First-principles data

Compound  Symmetry  System  Method  Remark  Mean electron effective mass [electron masses]  observed
Ga4B3P7  Cm  +3% uniaxial strain along [001], other dimensions held  PBE  -  0.33  -
YSc6InN8  C2/m, #12  +1.5% equibiaxial strain in (001)  PBEsol  -  0.25  -
Cs4InNbBr12  R-3m  -0.8% uniaxial strain along [11-20]  PBE  doubtful  2.69  -
monoclinic HfO2  P2_1/c, #14  -2% axial strain in the [001] direction  optB88-vdW  -  1.27  -
elpasolite-type Cs2AgInF6  -  +1.5% axial strain in the [001] direction  GLLB-SC  -  0.50  -
β-quartz SiO2  -  -2% equibiaxial strain in (11-20)  PBE+D3(BJ)  -  0.54  SiO2 (amorphous): electron mass = 0.5 m_e (film, tunnelling effective mass, thermally grown thin oxide, Fowler-Nordheim tunnelling)
SnSi5Ge6  C2, #5  -  PBEsol  doubtful  0.26  -
SnGe2SiO8  Imm2, #44  -  PBEsol  -  0.25  -
ordered Mg0.5Zn0.5Se  P3m1, #156  -  PBE  -  0.14  -
brannerite-type ZnV2O6  C2/m  -3.6% uniaxial strain along [010], other dimensions held  PBEsol  doubtful  1.42  -
WMoS2Se2  Pm, #6  +1.5% equibiaxial strain in (001)  rev-vdW-DF2  doubtful  0.66  -
K3CuCr2O8  P-3m1, #164  -  PBE  doubtful  2.57  -
Cd3MgZnSeTe4  C222, #21  -  PBE  -  0.09  -
WMo3SSe7  -  atomically thin sheet, biaxial in-plane strain ε = -1%  GFN1-xTB (tight binding)  -  0.63  -
HgZn2S3  P3m1, #156  +1% equibiaxial strain in (0001)  r2SCAN  -  0.15  -
HfZrO4  P21/m  -  PBE  -  0.88  -
InGa3Se3S  P3m1, #156  +0.5% axial strain in the [0001] direction  r2SCAN+rVV10  -  0.15  -
Bi2PbSnO6  R-3, #148  -  LDA  -  0.73  -
ordered Mg0.8Zn0.2Se  I4/m, #87  -  r2SCAN  -  0.34  -
InB2AlN4  P3m1, #156  -  PBEsol  -  0.48  -
Cs2PNO6  Pm, #6  -  vdW-DF-cx  -  1.08  -
NaAuClI  Pmm2, #25  -  LDA+U  -  0.22  -
cubic SnHfO3  -  under an applied pressure of 3 GPa  WC  -  0.24  -
Cd4HgSe5  I-4m2  -  PBEsol+D3(BJ)  -  0.03  -